Simulation summary

- CoCs2C2O6 in Fdd2, orthorhombic: PBE+U E_form -1.94 eV/atom
- Co4Li4PAs3 in Amm2, orthorhombic: DFT-PBEsol E_form -0.57 eV/atom
- CrWO6 in P2_1/m, monoclinic, +1% biaxial strain parallel to (001): rev-vdW-DF2 effective mass of electrons 1.27 m₀
- Hf4N3 in I4/mmm, tetragonal: DFT-PBEsol V/N 12.9 A^3/atom
- InAlPAs in R3m: PET-OMat-S (machine-learned potential) V/N 24.9 A^3/atom
- B6AlSb7 in R3: SevenNet-l3i5 (machine-learned potential) lowest zone-center optical phonon frequency (negative if imaginary) 93.74 cm^-1
- BiSbSe3, sheet, +2% uniaxial strain along a shortest lattice vector, other dimensions held: DFT-PBE energy difference ΔE with respect to the unstrained lattice 2.320 meV/atom, in-plane uniaxial stress (+ tensile, − compressive) 1.276 N/m
- Zn2STe in P-4m2, tetragonal, -2.25% biaxial strain parallel to (110): DFT (LDA) computed energy band gap 0.69 eV [measured: unstrained ZnS0.5Te0.5 (alloy): band gap 2.36 eV]